Computed values

## Mn$_{4}$PdCu intermetallic in P4/mmm
r²SCAN results
net magnetization: 0.00 μB per atom

## rubidium potassium palladium selenide (RbKPdSe$_{6}$) in P4$_{2}$/m
r2SCAN+rVV10 results
net magnetization: 0.00 μB per atom

## rubidium potassium vanadium oxide (Rb$_{2}$K$_{2}$V$_{2}$O$_{7}$) in C2/m
r²SCAN results
net magnetization: 0.00 μB per atom

## KSrOsO4 in No. 129
r²SCAN results
net magnetization: 0.00 μB per atom

## rhodium vanadium fluoride (RhVF$_{6}$) in R$\bar{3}$
r2SCAN+U results
net magnetization: 0.00 μB per atom

## thallium tantalum chloride (TlTaCl$_{6}$) in P$\bar{3}$1c
PBE results
net magnetization: 0.00 μB per atom

## Lu4V3TcO14 in R-3m
r2SCAN+U results
net magnetization: 0.27 μB per atom

## sodium titanium sulfide (Na$_{2}$TiS$_{3}$) in C2/m
PBE results
net magnetization: 0.00 μB per atom

## Gd2InSn in I4/mmm
r²SCAN results
net magnetization: 0.00 μB per atom

## SrMg$_{2}$Bi$_{2}$ intermetallic in P$\bar{3}$m1
PBE results
net magnetization: 0.00 μB per atom

## KNa$_{2}$Tl intermetallic in Fm$\bar{3}$m
r²SCAN results
net magnetization: 0.00 μB per atom

## LiNbO3-type MnTiO$_{3}$
PBE+U results
net magnetization: 0.00 μB per atom

## LuBiTeO$_{6}$ in P$\bar{3}$1c
PBE results
net magnetization: 0.00 μB per atom

## NaLiS in P213
r2SCANh results
net magnetization: 0.00 μB per atom

## TlNbO3 in I41md
r²SCAN results
net magnetization: 0.00 μB per atom

## TeSe$_{2}$ in C2
r2SCAN+rVV10 results
net magnetization: 0.00 μB per atom

## Al$_{2}$Si$_{4}$O$_{11}$ in P1
r²SCAN results
net magnetization: 0.00 μB per atom

## SrFe(CN)4 in No. 12
r²SCAN results
remark: the magnetic order is undecided
net magnetization: 0.00 μB per atom

## KCuF4 in Cmc21
r2SCAN+rVV10 results
net magnetization: 0.00 μB per atom

## Cu2SiP2 in I-42d
r²SCAN results
net magnetization: 0.00 μB per atom

## Zr$_{2}$TiNi$_{9}$ intermetallic in P6$_{3}$/mmc
r²SCAN results
net magnetization: 0.00 μB per atom

## Mn$_{2}$CrBrCl$_{5}$ in Cm
r2SCAN+U+rVV10 results
remark: the magnetic order is undecided
net magnetization: 0.00 μB per atom

## Heusler Ru$_{2}$MnSi in Fm$\bar{3}$m
PBE results
net magnetization: 0.00 μB per atom

## lithium thulium oxide (LiTmO$_{2}$) in I4$_{1}$/amd
r²SCAN results
remark: 4f moments left out
net magnetization: 0.00 μB per atom